Computed values

When ScSi(001) grown on AlN(10-10) is calculated with r2SCAN+rVV10 (remark: this method failed a lab check: work of separation), the work of separation is 1.70 J m-2.
We ran r2SCAN meta-GGA on ScFeAl (No. 38) and found that its incompressibility is 103 GPa.
When ScPtSb(110) grown on Cu2SiS3(010) is calculated with r2SCAN+rVV10, the work of separation is 1.08 J m-2, the shortest interatomic distance across the interface is 2.38 Å and the interfacial dipole energy is -1.01 eV.
When Te2SO7(110) grown on SnO2(101) is calculated with r2SCAN+rVV10, the work of separation is 1.18 J m-2, the shortest interatomic distance across the interface is 2.02 Å and the interfacial dipole energy is 0.105 eV.
When the TiCuSiAs(102) surface (No. 129) is calculated with r2SCAN meta-GGA, the WF is 4.40 eV.
We ran r2SCAN+rVV10 on Im-3m W(111) on P21/c BaO2H2(10-1) (remark: this method failed a lab check: work of separation) and found that its work of separation is 1.95 J m-2.
We ran r2SCAN+rVV10 with HSE06 band edges on P2/c GdTaO4(001) on I-4 Cu2ZnSnS4(001), fit 3 (remark: 4f levels left out) and found that its band offset VBM(GdTaO4) − VBM(Cu2ZnSnS4) is -3.09 eV and its band offset CBM(GdTaO4) − CBM(Cu2ZnSnS4) is 1.18 eV.
When the interface of Si1−xGex (x = 0.5625) with Si1−xGex (x = 0.1875), strained to Si0.5Ge0.5 (001) is calculated with HSE06+SOC, the band offset CBM(Si0.8125Ge0.1875) − CBM(Si0.4375Ge0.5625) is -0.358 eV, the band offset VBM(Si0.4375Ge0.5625) − VBM(Si0.8125Ge0.1875) is 0.241 eV, the computed band gap of Si0.4375Ge0.5625 is 0.966 eV and the computed band gap of Si0.8125Ge0.1875 is 0.849 eV.
We ran r2SCAN+rVV10 on RuAl(100) grown on ScPdSb(100) and found that its shortest interatomic distance across the interface is 2.54 Å and its interfacial dipole energy is 0.359 eV.
We ran r2SCAN+rVV10 on I222 Ag2BaSnSe4(001) on Pna21 ZnSiN2(010) and found that its work of separation is 1.10 J m-2, its shortest interatomic distance across the interface is 2.15 Å and its interfacial dipole energy is -0.459 eV.
We ran r2SCAN+rVV10 on TiAl(101) grown on Si2N2O(100) and found that its shortest interatomic distance across the interface is 1.87 Å.
We ran r2SCAN+rVV10 on AgYTe2(001) grown on Ho2O3(100) and found that its work of separation is 1.63 J m-2, its shortest interatomic distance across the interface is 2.02 Å and its interfacial dipole energy is 3.36 eV.